Simulation summary

- subsurface interstitial F under the Si-terminated NiSi2(111) surface, the most weakly bound atom of an adsorbed layer of 5.9 F atoms/nm² (3 per cell), with the others left on the surface, most stable site up to 2.58 Å deep: RPBE on rescaled rev-vdW-DF2 geometries (remark: the same calculation in rev-vdW-DF2 missed its lab check on pure metals) energy relative to F on the surface 3.32 eV
- interstitial F in the subsurface of Sc-terminated ScSi(010), axes c < a < b, the most weakly bound atom of an adsorbed layer of 5.2 F atoms/nm² (3 per cell), with the others left on the surface, most stable site up to 2.15 Å deep: rev-vdW-DF2 (remark: this method missed its lab check on pure metals) energy relative to F on the surface 2.71 eV
- interstitial F atom just below the stepped (211) surface of rhodium, adsorbate density 5.6 F nm⁻² (4/cell), lowest-energy subsurface position of the weakest-bound atom for depths down to 2.15 Å, remaining adsorbates on the surface: r2SCAN+rVV10 on rescaled rev-vdW-DF2 geometries (remark: the same calculation in rev-vdW-DF2 missed its lab check on pure metals; the slab may have a lower magnetic state; metastable, as a structure with a displaced host atom lies lower) energy relative to F on the surface 4.34 eV
- subsurface interstitial F under the Pd(111) surface, the most weakly bound atom of an adsorbed layer of 10.1 F atoms/nm² (6 per cell), with the others left on the surface, most stable site 2.15 to 4.3 Å deep: BEEF-vdW on rescaled rev-vdW-DF2 geometries (remark: the same calculation in rev-vdW-DF2 missed its lab check on pure metals; metastable, as a structure with a displaced host atom lies over 1 eV lower; reference state: metastable, as a structure with a displaced host atom lies lower) energy relative to F on the surface 1.94 eV
- interstitial F in the subsurface of Si-terminated PtSi(011), axes b < a < c, weakest-bound atom of a 5.1 F atoms/nm² adlayer (4 per cell), rest left on the surface, most stable site within 2.37 Å below the surface: BEEF-vdW on rescaled rev-vdW-DF2 geometries (remark: the same calculation in rev-vdW-DF2 missed its lab check on pure metals) energy relative to F on the surface 3.26 eV
- subsurface interstitial F under the Al-terminated θ-CuAl2(001) surface, 1.4 F atoms/nm², most stable site up to 2.15 Å deep: RPBE on rescaled rev-vdW-DF2 geometries (remark: the same calculation in rev-vdW-DF2 missed its lab check on pure metals; reference state: not fully relaxed) energy relative to F on the surface 1.74 eV
- subsurface F_i at the Al-terminated γ-TiAl(110) surface, indices of the four-atom cell, the most weakly bound atom of an adsorbed layer of 10.2 F atoms/nm² (7 per cell), with the others left on the surface, most stable site up to 2.15 Å deep: rev-vdW-DF2 (remark: this method missed its lab check on pure metals; metastable, as a structure with another adatom moved lies lower) energy relative to F on the surface 2.34 eV
- interstitial F in the subsurface of Si-terminated ZrSi<sub>2</sub>(021), axes c < a < b, the most weakly bound atom of an adsorbed layer of 4.9 F atoms/nm² (3 per cell), with the others left on the surface, most stable site 2.58 to 5.16 Å deep: RPBE on rescaled rev-vdW-DF2 geometries (remark: the same calculation in rev-vdW-DF2 missed its lab check on pure metals) energy relative to F on the surface 2.98 eV